{"formula": "amorphous InGaZnO4 (cooled at 270 K/ps)", "case": "O atom (bonded to 1 Ga and 2 Zn; 3.01 Å from the defect) at an O vacancy holding one H (charge -1; as H on metal; the missing O was bonded to 2 In and 2 Ga; nearest metals Ga at 2.1 Å, In at 2.4 Å, Ga at 2.4 Å, In at 2.8 Å and In at 3.2 Å)", "xc": "HSE06 on r²SCAN geometries", "remark": "such values missed their lab check; a learned potential made the glass; it may ionize in a larger cell; metals trap two of the electrons, and in HSE06 such forms are almost never as stable as charge +1; includes a lasting rearrangement of the glass", "quadrupole coupling C_Q of ¹⁷O [MHz]": 4.84}